DFT results

formula & system & observed & method & computed max. energy gap near E$_F$ [eV] & computed HOMO-LUMO energy gap ΔE$_{HL}$ [eV] \\
\hline
3C-gallium(III) phosphide & Sn$_{Ga}$ defect, 1 out of 16 & undoped GaP (F-43m): band gap 2.27 eV & WC & 1.282 & 0.000 \\